Simulation summary

DFT-r2SCAN gives MgTi3N (#63) a color coordinate L* of 78, a CIELAB red-green coordinate a* of -1, a b* coordinate in CIELAB colour space of 5 and a colour coordinate C* (CIELAB) of 5.
DFT-r2SCAN gives MgRuGe (#62) a ρλ along the worst axis of 26.8 ×10⁻¹⁶ Ω m².
DFT-r2SCAN gives DyRhGe (#62) a Drude plasma energy ħΩ_p of 3.10 eV, a root mean square (RMS) electron velocity on the Fermi surface of 4.15 ×10⁵ m/s, a product of electrical resistivity ρ and carrier mean free path λ of 22.1 ×10⁻¹⁶ Ω m², a minimum plasma energy ħω_p of 2.68 eV, a maximum plasma frequency of 3.57 eV and a ρ0λ along the best axis of 16.1 ×10⁻¹⁶ Ω m².
r2SCAN+rVV10 gives C16H16N2O10Zn (#1) a C44 of 6.8 GPa, a C55 of 11.3 GPa, a C66 of 15.8 GPa, a C14 of 1.2 GPa, a C15 of 4.1 GPa and a C16 of -12.3 GPa.
r2SCAN+rVV10 shifted to the HSE06 gap predicts that Cs3MnZr7Cl20 (R-3c) has a calculated blueshift of the absorption onset from the bandgap of 0.64 eV, a direct optical absorption onset E_onset at 10 μm⁻¹ of 3.39 eV, a direct contribution to the absorption coefficient at 589 nm of 0.22 per μm and a η_max of an ideal 0.5 μm thick solar cell (direct transitions only) of 9.4 %.
r2SCAN+U gives NaUF6 (#225) an occupation n_6d per U atom of 1.3, a centroid of the occupied U 6d PDOS (E_VBM = 0) of -4.26 eV, an occupation n_5f per U atom of 2.4, a centroid of the occupied U 5f PDOS (E_VBM = 0) of -2.04 eV, an occupation n_2p per F atom of 5.4 and a centroid of the occupied F 2p PDOS (E_VBM = 0) of -3.44 eV.
DFT-HSE06 predicts that LiY2Ti2O5S2 (#71) has a calculated spin-resolved band gap (one channel) of 2.82 eV.
DFT-r2SCAN gives Y3Zn2In3 (Cmcm) a magnetic moment per atom of 0.11 μB per atom.
DFT-r2SCAN predicts that Hf3TaMn4 (#123) has an incompressibility of 130 GPa.
DFT-r2SCAN gives CaRh3C (#221) a B of 186 GPa.
DFT-r2SCAN gives AuSc4N3 (#194) a bandwidth of hyperbolic dispersion of 0.00 eV and a mean imaginary dielectric constant ε₂ due to interband transitions at wavelengths of 800 to 2500 nm of 21.
DFT-r2SCAN predicts that Lu5In3 (#193) has a Drude plasma energy ħΩ_p of 2.04 eV, a root mean square (RMS) electron velocity on the Fermi surface of 1.99 ×10⁵ m/s, a product of electrical resistivity ρ and carrier mean free path λ of 26.3 ×10⁻¹⁶ Ω m², a minimum plasma energy ħω_p of 2.02 eV, a maximum plasma frequency of 2.09 eV and a ρ0λ along the best axis of 23.9 ×10⁻¹⁶ Ω m².
DFT-r2SCAN gives K2UZrS4 (P2/m) an atomic volume of 24.6 Å³/atom.
DFT-r2SCAN gives tetragonal lanthanum iron arsenide oxide an average electron effective mass of 0.87 m_0.
r2SCAN+rVV10 gives the 119Sn Mössbauer spectrum of Tl8SnO6 (R-3) a chemical isomer shift of tin relative to SnO2 or CaSnO3 of 0.33 mm/s, a ΔEQ(Sn) of 0.36 mm/s, a tin electric field gradient (Vzz) of -4.35 ×10²¹ V/m² and a (Vxx − Vyy)/Vzz at the Sn site of 0.00.
r2SCAN+rVV10 predicts that C26H16N8O2 (P-1) has a mean atoms-in-molecules (AIM) charge on C of 0.29 e, a mean atoms-in-molecules (AIM) charge on H of 0.21 e, a mean atoms-in-molecules (AIM) charge on O of -1.24 e and a mean atoms-in-molecules (AIM) charge on N of -1.04 e.
DFT-r2SCAN predicts that CaRuAl4Si2 (#123) has a dNN(Si–Si) of 2.36 Å, a distance between the nearest ruthenium and aluminum atoms of 2.50 Å and a distance between the nearest calcium and silicon atoms of 3.13 Å.
r2SCAN+rVV10 gives Y2As (#62) an ε2^inter(0.5 eV) of 28, an ε2^inter(0.75 eV) of 25, an ε2^inter(1 eV) of 28, an ε2^inter(1.25 eV) of 20, an ε2^inter(1.5 eV) of 13 and an ε2^inter(2 eV) of 11.
DFT-r2SCAN gives SrP5 (#11) a G of 22.9 GPa, a Young's modulus of elasticity of 57.1 GPa, a Poisson's ratio ν of 0.25, a density of 2.96 g cm⁻³, a B of 29.2 GPa and a universal anisotropy factor AU of 2.3.
r2SCAN+rVV10 predicts that La7GeBi2N2 (#139) has an ε2^inter(0.5 eV) of 40, an ε2^inter(0.75 eV) of 23, an ε2^inter(1 eV) of 18, an ε2^inter(1.25 eV) of 11, an ε2^inter(1.5 eV) of 9.1 and an ε2^inter(2 eV) of 9.7.
r2SCAN+U gives PrVO3 (#14) an average electron effective mass of 26.00 m_0.
r2SCAN+U+rVV10 gives NiSO3·6H2O (#146) a magnitude of CQ(S) of 35.8 MHz and a S NQR frequency ν_NQR (highest line) of 17.9 MHz.
DFT-r2SCAN predicts that CuMnS2 (#115) has an orbital-resolved DOS at EF for Cu 3d (eV⁻¹ per Cu atom) of 0.45, an orbital-resolved DOS at EF for Mn 3d (eV⁻¹ per Mn atom) of 0.27 and an orbital-resolved DOS at EF for S 3p (eV⁻¹ per S atom) of 0.45.
r2SCAN+rVV10 gives RbPuSiS4 (#2) an effective density of states for holes at T = 300 K of 1.1e+21 per cm³, a splitting between the top valence band and the next same-spin band of 0.00 eV and an absolute VBM↑–VBM↓ separation of 1.08 eV.
DFT-r2SCAN gives NiGe2P3 (#44) a N(EF) of 0.25 per eV per atom.
DFT-r2SCAN predicts that Ni3Sb2Te2 (C2/m) has a C44 of 42.0 GPa, a C55 of 43.8 GPa, a C66 of 40.4 GPa, a C15 of -17.2 GPa, a C25 of -1.5 GPa and a C35 of -8.5 GPa.
DFT-r2SCAN predicts that MgRh2Ga (#225) has an abs. cross section per particle volume (small sphere in water, 400–700 nm) of 19 μm²/μm³ and an abs. cross section per particle volume (small sphere in water, 700–1350 nm) of 7.7 μm²/μm³.
DFT-r2SCAN predicts that MgAg2Zn2 (P4/mbm) has a mean Mg Bader volume of 7.8 Å^3, a mean Ag Bader volume of 21.8 Å^3 and a mean Zn Bader volume of 16.5 Å^3.
r2SCAN+U predicts that Fr2AgPuBr6 (#225) has a calculated minimum direct band gap of 1.94 eV and a calculated band gap with SOC of 1.68 eV.
DFT-r2SCAN predicts that LiNpO2(PO4) (#2) has a density-of-states mass of conduction electrons of 6.6 m_0, a 300 K effective density of conduction-band states NC of 4.2e+20 per cm³, an energy of the next same-spin conduction band above the lowest conduction band of 0.06 eV, an energy separation to the opposite-spin conduction band minimum of 0.35 eV, a valence-band density-of-states effective mass of 32 m_0 and an effective density of states for holes at T = 300 K of 4.5e+21 per cm³.
DFT-r2SCAN predicts that Mg4Pd5Bi (P4/mmm) has a C11 of 114 GPa, a C12 of 110 GPa, a C13 of 83.2 GPa, a C33 of 149 GPa, a C44 of 42.9 GPa and a C66 of 52.4 GPa.
DFT-HSE06 gives Ni2RhP (#63) a calculated electronic band gap of 0.00 eV.